Simulation summary

* C₁₆H₁₂K₂O₆ [No. 14], small electron polaron: r²SCAN+rVV10 (remark: the carrier may be free) E_trap 0.39 eV, E_c − E_t 0.92 eV, distortion energy E_dist 0.53 eV, hopping activation energy E_a 0.39 eV
* Cu₆TaNbSe₈ [No. 216], small electron polaron: r2SCAN meta-GGA (remark: no self-trapped carrier was found) E_trap 0.00 eV